Task: estimate the PBEsol+D3(BJ) result for P_O (site 4 of 4) in ordered Sn0.75Ge0.25O2 in #47 (1/16 substitution) (remark: doubtful: it includes the strain energy of another functional's geometry).
Answer: ΔE_sub 5.19 eV

Task: estimate the SG4 result for B_Si in AgCuZnSiTe4 in #82 (1/4 substitution).
Answer: ΔE_sub 1.09 eV

Q: What does DFT-r2SCAN give for Zn_Ni in Ti3Ni4Ge2Si2 in #12 (1/12 substitution)?
A: The ΔE_sub is 1.52 eV.

Q: What does MACE-MPA-0 (machine-learned potential) give for Fe_Mn in MnPd3Al4 in #123 (1/4 substitution)?
A: The ΔE_sub is -0.22 eV.